Calculated properties

1. dizirconium silicide (space group I4/mcm), stoichiometric compound: r2SCAN + transition-state theory with r2SCAN vibrations (remark: this method missed its lab check on diffusion in compounds; a lower path may exist) Ea(Zr, ∥ c, 300 °C) for net transport, non-tracer 5.58 eV, lg D of Zr parallel to c at 100 °C, mass-transport diffusivity rather than tracer diffusivity, D in cm² s⁻¹ -75.6, lg D of Zr parallel to c at 300 °C, mass-transport diffusivity rather than tracer diffusivity, D in cm² s⁻¹ -49.3, lg D of Zr parallel to c at 400 °C, mass-transport diffusivity rather than tracer diffusivity, D in cm² s⁻¹ -42.0, D0 of Zr for net transport (not tracer), ∥ c 0.6 cm²/s, activation volume for net-transport (non-tracer) diffusion of Zr along the c axis 1.17 atomic volumes
2. zirconium monosilicide (space group Cmcm), Zr excess of 0.2 at.%: r2SCAN + transition-state theory with r2SCAN vibrations (remark: this method missed its lab check on diffusion in compounds; a lower path may exist) Ea(Zr, ∥ c, 300 °C) for net transport, non-tracer 2.56 eV, lg D of Zr parallel to c at 100 °C, mass-transport diffusivity rather than tracer diffusivity, D in cm² s⁻¹ -38.5, lg D of Zr parallel to c at 300 °C, mass-transport diffusivity rather than tracer diffusivity, D in cm² s⁻¹ -26.4, lg D of Zr parallel to c at 400 °C, mass-transport diffusivity rather than tracer diffusivity, D in cm² s⁻¹ -23.0, D0 of Zr for net transport (not tracer), ∥ c 0.0001 cm²/s, activation volume for net-transport (non-tracer) diffusion of Zr along the c axis 0.31 atomic volumes
3. Al3Zr4 (space group P6/mmm), Zr excess of 0.2 at.%: RPBE + transition-state theory with r2SCAN vibrations (remark: the same calculation in r2SCAN missed its lab check on diffusion in compounds; leaves out a mechanism that could be faster; a lower path may exist) activation energy for net-transport (non-tracer) diffusion of Zr in the basal plane at 300 °C 2.18 eV, log10 D of Zr (D in cm²/s, net transport, not tracer) at 100 °C, perpendicular to the c axis -35.5, log10 D of Zr (D in cm²/s, net transport, not tracer) at 300 °C, perpendicular to the c axis -25.2, log10 D of Zr (D in cm²/s, net transport, not tracer) at 400 °C, perpendicular to the c axis -22.4
4. zirconium trialuminide (space group Pm-3m), Zr excess of 0.2 at.%: PBEsol + transition-state theory with r2SCAN vibrations (remark: the same calculation in r2SCAN missed its lab check on diffusion in compounds; a lower path may exist) diffusion activation energy Q of Zr for net transport, not tracer diffusion, at 300 °C 1.48 eV, log10 D_Zr (cm²/s) at 100 °C, net transport, not tracer -25.5, log10 D_Zr (cm²/s) at 300 °C, net transport, not tracer -18.6, log10 D_Zr (cm²/s) at 400 °C, net transport, not tracer -16.6
5. AlZr (space group Cmcm), Al excess of 0.2 at.%: PBEsol + transition-state theory with r2SCAN vibrations (remark: the same calculation in r2SCAN missed its lab check on diffusion in compounds; a lower path may exist) local Arrhenius slope at 300 °C, as an activation energy, of the net-transport (not tracer) diffusivity of Zr in the b direction 3.90 eV, log10 of the mass-transport (non-tracer) diffusion coefficient of Zr along the b axis in cm²/s at 100 °C -55.8, log10 of the mass-transport (non-tracer) diffusion coefficient of Zr along the b axis in cm²/s at 300 °C -37.6, log10 of the mass-transport (non-tracer) diffusion coefficient of Zr along the b axis in cm²/s at 400 °C -32.5
6. zirconium disilicide (space group Cmcm), Zr excess of 0.2 at.%: RPBE + transition-state theory with r2SCAN vibrations (remark: the same calculation in r2SCAN missed its lab check on diffusion in compounds; a lower path may exist) Ea(Zr, ∥ c, 300 °C) for net transport, non-tracer 1.78 eV, lg D of Zr parallel to c at 100 °C, mass-transport diffusivity rather than tracer diffusivity, D in cm² s⁻¹ -32.0, lg D of Zr parallel to c at 300 °C, mass-transport diffusivity rather than tracer diffusivity, D in cm² s⁻¹ -23.7, lg D of Zr parallel to c at 400 °C, mass-transport diffusivity rather than tracer diffusivity, D in cm² s⁻¹ -21.3